Calculated properties

Cd2Bi [P6/mmm] / DFT-LDA / volume: 24.8 Å³/atom
tetragonal ordered Zr₀.₅Ti₀.₅S₂ [P4̄m2, #115] / LAK (remark: doubtful: it includes the strain energy of another functional's geometry) / formation energy: -1.32 eV/atom